{"compound": "orthorhombic Cd8La2LiZn", "space_group": "Pmm2, orthorhombic", "method": "r2SCAN meta-GGA", "mean nearest-neighbour (NN) distance of lithium for a coordination number of 9 [angstrom]": 2.850}